First-principles data

m-ZrO2, Cl on the O site paired with a missing O atom (Cl_O–v_O), charge +2, spin 1/2, on the O site with 3 Zr at a mean 2.09 Å and the O site with 3 Zr at a mean 2.09 Å, about C1 symmetry, nucleus: Zr with 6 O at 2.05 to 2.27 Å, with the most spin by DD-PBE0 on HSE06 geometries (remark: not checked against measurements) -> ⁹¹Zr quadrupole coupling constant C_Q -42.0 MHz
ZrHfO4 (Pc), Si on the Hf site paired with Si on the Hf site (Si_Hf–Si_Hf), polar orthorhombic phase, Hf and Zr in alternate (001) planes, charge +1, spin 1/2, about C1 symmetry, nucleus: Zr with 7 O at 2.05 to 2.66 Å, 2.66 Å from the atom with the most spin by r2SCAN on HSE06 geometries (remark: a lower, rearranged state exists) -> ⁹¹Zr quadrupole coupling constant C_Q -56.9 MHz, N↑ − N↓ in the atom's Voronoi cell -0.003 electrons